When a neutral N vacancy defect (site 2 of 4) in Y3Sc4N7 [#71] (28 atoms per supercell, pure elements as reference) is calculated with GGA-PBEsol, the defect formation enthalpy ΔH_f is 3.31 eV.
When a S dopant on a C site in Ge2SiC [#160] (doped with 25% sulfur) is calculated with GGA-PBEsol, the mean density of states in a window of roughly ±0.4 eV centred on E_F is 0.200 states/eV per atom.
When the (001) orthorhombic CsAgCl2 surface (film thickness 5.5 Å) is calculated with HSE06, the computed direct gap E_g,dir is 4.266 eV.
We ran vdW-DF2 on the (100) FePt surface [#12] (film thickness 4.3 Å) and found that its net spin moment is 1.70 μB per atom.
When the (100) Ga5NAs4 surface [#44] (film thickness 5.8 Å) is calculated with HSE06 (remark: doubtful: it includes the strain energy of another functional's geometry), the specific surface energy is 0.64 J m-2.
When the (100) Ni2AgSn surface [#40] (film thickness 8.8 Å) is calculated with rMS-RPBEl, the workfunction is 4.48 eV.
When Ti4VC2N3 [#160] is calculated with HSE06, the mean density of states in a window of roughly ±0.4 eV centred on E_F is 0.293 states/eV per atom.
When a Te dopant on a S site (site 1 of 3) in a sheet of Hf2Pt2S3Se5 (on 1 of 9 sublattice sites) is calculated with r²SCAN, the a is 7.394 Å, the lattice parameter b is 12.30 Å, the height difference Δz between the highest and lowest atoms is 3.225 Å, the avg. dopant–NN distance (3 neighbors) is 2.766 Å and the ΔA_atom/A_atom is 1.057 %.
We ran LDA on GeSi5 [#155] and found that its average volume per atom is 19.9 Å³/atom.
When a Br dopant on an O site (site 3 of 3) in CsNbP2O8 [#12] (on 1 of 24 sublattice sites) is calculated with r2SCAN+rVV10, the computed largest spacing between adjacent energy levels near the Fermi level is 2.851 eV and the computed occupied-unoccupied gap is 0.643 eV.
We ran MACE-MPA-0 (machine-learned potential) on NiAu4 [#87] and found that its elastic tensor component C44 is 45.23 GPa, its ν (Hill average) is 0.412, its longitudinal sound speed in the polycrystalline material is 3.240 km/s, its transverse wave speed c_T in a polycrystalline solid is 1.254 km/s and its θ_D from the mean sound velocity is 165.9 K.
When a Cr dopant on a Cu site in stannite Cu2CdSnSe4 (on 1 of 10 sublattice sites) is calculated with MS-B86bl (remark: doubtful: the moment doesn't fit the electron count, so bands are partly filled on this k-mesh), the computed occupied-unoccupied gap is 0.000 eV.
We ran HSE06 on the (100) TiTa surface [#65] (film thickness 4.6 Å) and found that its computed E_g is 0.00 eV.
We ran GGA-PBEsol on neutral Cl on the Au site in a sheet of AgAuCl4 (36-site supercell) and found that its ionisation energy is 6.62 eV.
When Ga2Sn4BiAs [#82] is calculated with r²SCAN, the density is 5.927 g cm⁻³, the average nearest-neighbour interatomic distance is 2.687 Å, the a is 6.300 Å, the lattice constant c is 12.68 Å, the average bond length from Bi to its 4 closest atoms is 2.925 Å and the average bond length from As to its 4 closest atoms is 2.720 Å.
We ran MACE-MPA-0 (machine-learned potential) on the neutral Zr self-interstitial in Hf3ZrS4Se4 [#10] (24 atoms per supercell, pure elements as reference) (remark: doubtful: it includes the strain energy of another functional's geometry) and found that its defect formation enthalpy ΔH_f is -1.70 eV.
We ran GGA-PBEsol on a neutral Cu interstitial in InGa3As3Sb [#38] (32 atoms per supercell, pure elements as reference) (remark: doubtful) and found that its defect formation enthalpy ΔH_f is 1.53 eV.
When Ti2NiAs [#2] is calculated with LDA, the mean density of states in a window of roughly ±0.4 eV centred on E_F is 0.879 states/eV per atom.
We ran PET-OMat-S (machine-learned potential) on the (001) MnSbSe2Br surface [#62] (film thickness 12.7 Å) (remark: not the ground state) and found that its specific surface energy is 0.17 J m-2.
We ran mBEEF on Nb3Se [Pm-3n] and found that its ΔE_f is -0.17 eV/atom.
When the neutral N self-interstitial in Ga6AlN7 [#8] (28 atoms per supercell, pure elements as reference) is calculated with SevenNet-l3i5 (machine-learned potential), the defect formation enthalpy ΔH_f is 3.49 eV.
We ran TASK on Br substituting for S (site 1 of 4) in ZrTeS4 [Pmn21] (1 in 16) and found that its computed largest spacing between adjacent energy levels near the Fermi level is 1.435 eV and its computed occupied-unoccupied gap is 0.000 eV.
When the (110) MoGaO3 surface [#15] (film thickness 13.4 Å) is calculated with HSE06 (remark: not the ground state), the largest on-site spin moment is 1.966 Bohr magnetons.
When the (001) surface of SrZnF4 [I41/a] (11.6 Å film) is calculated with r²SCAN, the ionisation energy is 8.33 eV.